Simulation summary

At the PBEsol level, NaK2OCl (space group P4/mbm) shows a density of 2.131 g cm⁻³, a ⟨d_NN⟩ of 2.579 angstrom, a cell parameter a of 7.359 angstrom, a c-axis length of 4.392 angstrom and an average nearest-neighbor distance at the 2-coordinate Na site of 2.196 angstrom. At the r2SCANh level, NaIn2Cl3 (space group C2/m, #12) shows a calculated band-gap energy of 2.2 eV. At the SG4 level, ZrTaSi (space group I4/mmm, #139) shows a calculated band-gap energy of 0.0 eV. At the GFN1-xTB (tight binding) level, GaP (space group I4/m, #87) (at a pressure of 1 GPa) shows a wavenumber of the lowest-lying optical phonon at the Brillouin zone centre (negative if imaginary) of -31.19 cm^-1. At the PBEsol level, PtZn2In (space group I-4m2, #119) (using the PtAu2In cell parameters) shows a density of electronic states g(E) within roughly 0.2 eV on either side of the Fermi level of 0.318 states/eV per atom, a mean carrier speed at the Fermi energy of 7.869 10⁵ m/s, a Drude ħω_p (rms average over x, y and z) of 5.993 eV, an in-plane Drude plasma frequency of 6.616 eV, a c-axis unscreened plasma energy of 4.494 eV and a directionally averaged resistivity–mean free path product of 14.77 10⁻¹⁶ Ω m². According to PBEsol, MgCa2F6 (space group P-31m, #162) has a K_0 of 77 GPa. According to r²SCAN, CaCd5As4 (space group P-3m1, #164) has a density of 6.313 g cm⁻³, a ⟨d_NN⟩ of 2.775 angstrom, a cell parameter a of 4.378 angstrom, a c-axis length of 14.29 angstrom and an average distance from the Cd site to its first coordination shell of 2.814 angstrom. According to r2SCAN+D3(BJ)-ATM, Ba3SrC8 (space group C2, #5) (remark: doubtful: it includes the strain energy of another functional's geometry) has an enthalpy of mixing ΔH_mix from the C2/c end members BaC2 and SrC2 of 4.299 meV atom⁻¹.